r²SCAN+rVV10 run on Pa2ZrSe6 (C2/m) finished: field gradient Vzz (Zr) = -3.27 ×10²¹ V/m², field gradient's asymmetry (Zr) = 0.43, quadrupole coupling size (Zr) = 13.9 MHz, highest NQR line (Zr) = 4.03 MHz
DFT-r2SCAN run on ordered LaIr₂Ga₁.₅Al₀.₅ (P4̄m2) finished: field gradient Vzz (La) = -0.27 ×10²¹ V/m², field gradient's asymmetry (La) = 0.93, quadrupole coupling size (La) = 1.34 MHz, highest NQR line (La) = 0.262 MHz
DFT-r2SCAN run on Nb₄Pt (C2/m) finished: field gradient Vzz (Pt) = 3.04 ×10²¹ V/m², field gradient's asymmetry (Pt) = 0.66
DFT-r2SCAN run on La₅Pd₅Pt₂ (C2/m) finished: field gradient Vzz (Pt) = 28.3 ×10²¹ V/m², field gradient's asymmetry (Pt) = 0.56
DFT-r2SCAN run on CaAgAu2Al2 (P-3m1) finished: field gradient Vzz (Au) = 12.1 ×10²¹ V/m², field gradient's asymmetry (Au) = 0.00, quadrupole coupling size (Au) = 160 MHz, highest NQR line (Au) = 80.2 MHz
DFT-r2SCAN run on V₂RuPt (C2/m) finished: field gradient Vzz (Pt) = 7.83 ×10²¹ V/m², field gradient's asymmetry (Pt) = 0.03
r²SCAN+rVV10 run on AgAu₂AlTe₄ (I4̄2m) finished: field gradient Vzz (Au) = -2.12 ×10²¹ V/m², field gradient's asymmetry (Au) = 0.00, quadrupole coupling size (Au) = 28.0 MHz, highest NQR line (Au) = 14.0 MHz
r²SCAN+rVV10 run on Ba₂SrZn₂Ga₂ (R3̄m) finished: field gradient Vzz (Ga) = 5.64 ×10²¹ V/m², field gradient's asymmetry (Ga) = 0.00, quadrupole coupling size (Ga) = 23.3 MHz, highest NQR line (Ga) = 11.7 MHz
DFT-r2SCAN run on Ca₂AgAu₂ (Immm) finished: field gradient Vzz (Au) = 27.6 ×10²¹ V/m², field gradient's asymmetry (Au) = 0.46, quadrupole coupling size (Au) = 365 MHz, highest NQR line (Au) = 189 MHz
DFT-r2SCAN run on BaPdAuGaSn (P4/nmm) finished: field gradient Vzz (Au) = -12.4 ×10²¹ V/m², field gradient's asymmetry (Au) = 0.00, quadrupole coupling size (Au) = 164 MHz, highest NQR line (Au) = 82.0 MHz
DFT-r2SCAN run on PtAg₄ (C2/m) finished: field gradient Vzz (Pt) = -7.81 ×10²¹ V/m², field gradient's asymmetry (Pt) = 0.21
DFT-r2SCAN run on Ti₄NbIr (C2/m) finished: field gradient Vzz (Ir) = 6.24 ×10²¹ V/m², field gradient's asymmetry (Ir) = 0.91
DFT-r2SCAN run on Mg₂Ir₂Ge (Immm) finished: field gradient Vzz (Ir) = -36.5 ×10²¹ V/m², field gradient's asymmetry (Ir) = 0.07
DFT-r2SCAN run on HgSbF₆ (P4₂/mcm) finished: field gradient Vzz (Hg) = 1.61 ×10²¹ V/m², field gradient's asymmetry (Hg) = 0.19, quadrupole coupling size (Hg) = 15.1 MHz, highest NQR line (Hg) = 7.59 MHz
DFT-r2SCAN run on NpRhIr2B2 (Cmmm) finished: field gradient Vzz (B) = -0.20 ×10²¹ V/m², quadrupole coupling size (B) = 0.199 MHz, highest NQR line (B) = 0.106 MHz
DFT-r2SCAN run on Sr₃Ir₄Al₄ (I4̄3m) finished: field gradient Vzz (Ir) = -15.8 ×10²¹ V/m², field gradient's asymmetry (Ir) = 0.00